{"formula": "MgAgCl3", "sg": "P21/m", "case": "(010) surface, 13.0 Å film", "xc": "GGA-PBEsol", "ionization potential [eV]": 6.53}
{"formula": "BaScCuTe3", "sg": "No. 11", "case": "(010) surface plane, film 8.5 angstroms in thickness", "xc": "AM05", "computed smallest direct gap [eV]": 1.335}
{"formula": "Li5NBr2", "sg": "No. 71", "case": "neutral bromine-on-nitrogen antisite defect, 40 atoms per supercell", "xc": "HSE", "computed widest gap near the Fermi level [eV]": 2.969, "computed gap between filled and empty levels [eV]": 0.000}
{"formula": "AuCu3-type YTl3", "case": "neutral yttrium vacancy defect, 32 atoms per supercell", "xc": "r²SCAN", "mean outward shift of the defect site's first shell of neighbours [Å]": -0.084, "largest shift of a host atom [Å]": 0.084}
{"formula": "Pb2SeTe", "sg": "No. 59", "case": "(100) surface plane, film 17.7 angstroms in thickness", "xc": "HSE", "remark": "doubtful", "surface energy [J/m²]": 0.21}
{"formula": "Fe2Pt2Ni3", "sg": "No. 12", "case": "(100) surface plane, film 12.2 angstroms in thickness", "xc": "r²SCAN", "density of states within about 0.2 eV of the Fermi level [states/eV per atom]": 0.805, "spin polarisation near the Fermi level [%]": -62.75, "largest spin moment on one atom [μB]": 3.278}
{"formula": "Au3Cu2", "sg": "No. 139", "case": "(110) surface plane, film 6.0 angstroms in thickness", "xc": "r²SCAN", "work function [eV]": 4.99}
{"formula": "V3Mo2Pd", "sg": "No. 123", "case": "neutral palladium vacancy defect, 24 atoms per supercell", "xc": "r²SCAN", "mean outward shift of the defect site's first shell of neighbours [Å]": -0.037, "largest shift of a host atom [Å]": 0.068}
{"formula": "BaIrNiSi2", "sg": "No. 119", "xc": "r²SCAN+rVV10", "density of states within about 0.2 eV of the Fermi level [states/eV per atom]": 0.485}
{"formula": "Nb3V4Sn2", "sg": "No. 164", "xc": "PET-MAD-S 1.6 (machine-learned potential)", "shear modulus (Hill average) [GPa]": 53.76, "Young's modulus (Hill average) [GPa]": 143.3, "elastic constant C11 [GPa]": 238.6, "elastic constant C12 [GPa]": 110.5, "elastic constant C13 [GPa]": 75.66, "elastic constant C33 [GPa]": 281.6}
{"formula": "W3PN2", "sg": "No. 190", "xc": "RPA@r²SCAN", "remark": "doubtful: the cell and its end members may not have kept one structure", "energy of mixing from WN and WP in the P-6m2 structure [meV/atom]": 277.1}
{"formula": "indium monoarsenide", "sg": "No. 136", "case": "(001) surface plane, film 8.6 angstroms in thickness", "xc": "HSE", "surface energy [J/m²]": 0.49, "expt.": "InAs (F-43m): surface energy 0.43 J/m² (single crystal, (110) face, indentation)"}
{"formula": "CsSr2Nb3O10", "sg": "P4/mmm", "case": "Ta substituting for Nb (6-fold site), 1 in 6", "xc": "DFT-LDA", "remark": "doubtful: it includes the strain energy of another functional's geometry", "substitution energy [eV]": -0.54}
{"formula": "Ti10VSb5", "sg": "No. 5", "case": "neutral titanium vacancy defect (6-fold site), 32 atoms per supercell", "xc": "DFT-LDA", "density of states within about 0.4 eV of the Fermi level [states/eV per atom]": 1.080}
{"formula": "MnNi5", "sg": "No. 65", "case": "(100) surface plane, film 7.0 angstroms in thickness", "xc": "r²SCAN", "mean distance to the nearest neighbour [Å]": 2.417, "distance between the film's outermost nuclei [Å]": 5.527, "shortest distance between two atoms [Å]": 2.354}
{"formula": "MoPt2Si2Ge", "case": "(010)-oriented film, approximately 9 Å thick, indexed in the ordered unit cell, with Ni on the outermost Si sites", "xc": "HSE", "density of states within about 0.2 eV of the Fermi level [states/eV per atom]": 0.395}
{"formula": "ScZrRuCo", "sg": "No. 99", "xc": "r²SCAN", "remark": "doubtful", "largest spin moment on one atom [μB]": 1.160}
{"formula": "Ba3SrS2H4", "sg": "No. 8", "xc": "r²SCAN", "transverse speed of sound in a polycrystal [km/s]": 2.397, "elastic Debye temperature [K]": 272.3}
{"formula": "vanadium(III) oxyfluoride", "sg": "No. 62", "case": "(100) surface plane, film 10.5 angstroms in thickness", "xc": "MS1", "electron affinity [eV]": 3.48}
{"formula": "CaCoNiGe2", "sg": "No. 119", "xc": "r²SCAN", "density of states within about 0.4 eV of the Fermi level [states/eV per atom]": 0.486, "spin polarisation near the Fermi level [%]": 6.26, "largest spin moment on one atom [μB]": 1.086}
{"formula": "Li2PbGeCl6", "sg": "No. 146", "case": "neutral germanium-on-chlorine antisite defect (site 2 of 2), 40 atoms per supercell", "xc": "DFT-LDA", "net spin moment of the cell [μB]": 0.999, "largest spin moment on one atom [μB]": 0.287}
{"formula": "Sr2Pd4Ge3Si", "sg": "No. 115", "case": "neutral germanium-on-palladium antisite defect (site 2 of 3), 30-atom cell, chemical potentials of the pure elements", "xc": "HSE", "remark": "doubtful: it includes the strain energy of another functional's geometry", "defect formation energy [eV]": 0.76}
{"formula": "Nb4ZnAlC2", "sg": "P-6m2", "case": "Ta substituting for Nb (site 1 of 2), 1 in 16", "xc": "HSE", "substitution energy [eV]": 0.01}
{"formula": "Fe4Al3", "case": "(001) film, about 10 Å thick ({100} on the underlying cubic axes), with Si for the outermost Al", "xc": "GGA-PBEsol", "work function [eV]": 4.47}
{"formula": "MoCu", "sg": "P4/mmm", "case": "Nb substituting for Mo, 1 in 16", "xc": "PET-OMat-S (machine-learned potential)", "substitution energy [eV]": -0.23}
{"formula": "BaCa3Se4", "sg": "No. 123", "xc": "HSE", "mean electron mass [electron masses]": 0.40}
{"formula": "LaScNiS3", "sg": "No. 11", "case": "neutral sulfur self-interstitial, 24 atoms per supercell", "xc": "HSE", "computed gap between filled and empty levels [eV]": 0.106}
{"formula": "MoCr4Pt", "sg": "No. 216", "case": "neutral hydrogen at an interstitial site, 24 atoms per supercell", "xc": "r²SCAN", "density of states within about 0.4 eV of the Fermi level [states/eV per atom]": 0.838}
{"formula": "iron diindium tetraselenide", "sg": "No. 121", "case": "(101) surface plane, film 10.3 angstroms in thickness", "xc": "r²SCAN+rVV10", "ionization potential [eV]": 5.18}
{"formula": "Ba2CaBiO6", "sg": "R-3", "case": "(11-20) surface, 6.1 Å film", "xc": "GGA-PBEsol", "work function [eV]": 5.58}
{"formula": "Pd2Se3", "sg": "No. 60", "case": "(010) surface plane, film 9.8 angstroms in thickness", "xc": "HSE", "remark": "doubtful: it includes the strain energy of another functional's geometry", "surface energy [J/m²]": 0.50}
{"formula": "Pd13Tl9", "sg": "No. 164", "xc": "r²SCAN+SOC", "density of states within about 0.4 eV of the Fermi level [states/eV per atom]": 0.353}